First-principles data

1. BaPdAgZn, (11-20) film, about 9 Å thick, with Mg for the outermost Ag: mBEEF work function 3.11 eV
2. HfZrCN (I-4m2), neutral Hf-on-Zr antisite (next to 4 C and 2 N), 32-atom cell, from the pure elements: GGA-PBEsol formation energy -0.10 eV
3. atokite (Pd3Sn), W_Sn, 1 in 8: r²SCAN substitution energy 2.39 eV
4. La4ZrSc3Bi2Sb2 (C2): PET-OMat-S (machine-learned potential) formation energy -0.74 eV/atom
5. Co3Rh2(1 0 1) slab (I4/mmm, #139), 10.3 Å film: GGA-PBEsol density of states within about 0.2 eV of the Fermi level 1.412 states/eV per atom, spin polarisation near the Fermi level -21.15 %, largest spin moment on one atom 1.913 μB
6. HfZrSnS6 (R3), sheet, 2 layers: optB88-vdW ionization energy 6.91 eV
7. IrRu(10-10) slab (P-3m1, #164), 9.4 Å film: r²SCAN work function 5.14 eV
8. LaFeCN (P4/nmm): r2SCAN+rVV10 volume 12.1 Å³/atom
9. C5Hf2Ti6 (Cm, #8), Ta_Hf (4-fold site), 1 in 4: HSE density of states within about 0.4 eV of the Fermi level 0.320 states/eV per atom
10. AgCaLaSe3 (Cmcm, #63), Vac_La^0, 36-atom cell: HSE (remark: doubtful: the cell's symmetry or starting geometry may have kept it from a lower structure) computed widest gap near the Fermi level 1.977 eV, computed gap between filled and empty levels 0.000 eV
11. CaMgP2Sr (Cmc21, #36): r²SCAN formation energy -1.26 eV/atom
12. AgAuS (P21/m, #11), Te_S, 1 in 12: HSE06+D3(BJ) computed widest gap near the Fermi level 0.960 eV, computed gap between filled and empty levels 0.960 eV
13. MnBr2 (P63mc), neutral Mn vacancy, 24-atom cell: rev-vdW-DF2 net spin moment of the cell 33 μB, largest spin moment on one atom 4.395 μB
14. CsS2Sc (R-3m, #166), Pb_Sc, 1 in 7: DSH computed widest gap near the Fermi level 1.688 eV, computed gap between filled and empty levels 1.039 eV, net spin moment of the cell 1 μB, largest spin moment on one atom 0.177 μB
15. SbSc2Se (R-3m, #166): GGA-PBEsol density of states within about 0.4 eV of the Fermi level 0.460 states/eV per atom
16. NbNi2 (Cmcm, #63): optB86b-vdW (remark: doubtful: it includes the strain energy of another functional's geometry) formation energy -0.25 eV/atom